Compound; Symmetry; System; Method; VBM depth below vacuum [eV]
monoclinic ZnSnAsSb; Cc, monoclinic; (010)-oriented surface, 12.9 Å film; DFT-HSE06; 5.03